Simulation summary

Compound	Space group	System	Functional	Remark	Result
Pd9AuTe2	P4/mmm	197Au Mössbauer spectrum	DFT-r2SCAN	-	quadrupole splitting (Au) 0.62 mm/s; field gradient Vzz (Au) 5.80 ×10²¹ V/m²; field gradient's asymmetry (Au) 0.00
CaGeO3	I4_1/a	Cl substitutional on O, Wyckoff position 16f (0.07, 0.33, 0.03), at the chemical potential limit most favorable to the defect	r²SCAN with HSE06 band edges	-	formation energy with Fermi level in mid gap 1.15 eV
Ca6N3Se	P21/m	-	DFT-r2SCAN	-	nearest neighbours (Ca–N) 2.35 Å; nearest neighbours (Ca–Se) 3.00 Å
La2Pd4Au2Ge	I4/mmm	197Au Mössbauer spectrum	DFT-r2SCAN	-	quadrupole splitting (Au) -2.43 mm/s; field gradient Vzz (Au) -22.9 ×10²¹ V/m²; field gradient's asymmetry (Au) 0.00
HgCdCl2	R-3m	-	r²SCAN+rVV10	-	field gradient Vzz (Hg) 3.58 ×10²¹ V/m²; field gradient's asymmetry (Hg) 0.00; quadrupole coupling size (Hg) 33.5 MHz; highest NQR line (Hg) 16.7 MHz
InGaF6	R-3	holes	HSE06 + SOC	The holes are so heavy that they may hop rather than move in bands, which the calculation assumes	highest power factor over relaxation time (300 K) 18 ×10¹⁰ W/(m K² s); highest power factor over relaxation time (600 K) 18 ×10¹⁰ W/(m K² s); highest power factor over relaxation time (900 K) 15 ×10¹⁰ W/(m K² s)
Cs2EuBr4	I4/mmm	-	r²SCAN+U	-	Curie Weiss temperature -6.5 K
Ti3CrIr2	P4/mmm	-	r²SCAN + SOC	-	magnetic anisotropy constant -1.16 MJ/m³; magnetic anisotropy energy -0.63 meV per magnetic atom
Rb4CmF10	P-1	-	DFT-r2SCAN	-	effective density of valence states at 300 K 1.3e+21 per cm³; distance to the next valence band of its spin 0.01 eV; distance to the valence top of the other spin 0.29 eV
HgNpSnBr6	P312	-	r²SCAN+rVV10	-	field gradient Vzz (Hg) -0.53 ×10²¹ V/m²; field gradient's asymmetry (Hg) 0.00; quadrupole coupling size (Hg) 4.97 MHz; highest NQR line (Hg) 2.48 MHz; field gradient Vzz (Sn) 0.084 ×10²¹ V/m²
Hf4CoGa	I422	-	DFT-r2SCAN	-	mean spins with what they induce (Co) 0.53 μB
TlGdMo2O8	P-3m1	-	r²SCAN + SOC	-	orbital moments (spins along c, Gd) 0.015 μB; orbital moments (spins along a, Gd) 0.016 μB